Computed values

rev-vdW-DF2 run on Rh(C2H4)2Cp adsorbed on Rh(111) precovered with 12.7 H per nm², A = 1.57 nm² finished: shortest C–Rh bond length between adsorbate and surface = 2.22 Å, maximum Rh-C bond length within the adsorbate = 2.47 Å, longest C–C bond in the adsorbed species = 1.47 Å